DFT results

formula  symmetry  theory  net spin moment [Bohr magnetons per atom]
ScGa3O6  R-3m  r2SCAN  0.00
Be₄NiO₅  #31  r2SCAN  0.00
MoAgAsS  #160  r2SCANh  0.00
NiSbO(PO4)  P21/c  r2SCAN+U+rVV10  0.00